hydroxylated wurtzite ZnO(0001) surface with 5.6 OH per nm² in bridge sites, surface Zn atom (bonded to 3 O, and to Cl of the adsorbate; 1.3 Å below the adsorbate-free surface's top heavy atom; one of 2 alike) beside reacted AlCl3 (split into AlCl2 (on O and Zn) and Cl (on Zn)), adsorbate coverage of 0.92 per nm²
functional: r2SCAN ΔSCF on r2SCAN+rVV10 geometries
remark: its lab check passed, but had no case like this; the slab has an unscreened polarization field; the slab's own field lowers the top's lines by roughly 0.2 eV against the substrate's; other products may be lower
ΔBE(Zn 2p3/2) vs. the substrate peak: 0.43 eV
initial-state contribution to the Zn 2p3/2 core-level shift relative to the substrate peak: 0.34 eV